Calculated properties

NbCoCu$_4$ intermetallic (F-43m) by DFT-PBEsol → lattice parameter along the a axis 6.625 Å, D$_{calc}$ 9.273 g/cm^3, average nearest-neighbor distance ⟨d$_{NN}$⟩ 2.470 Å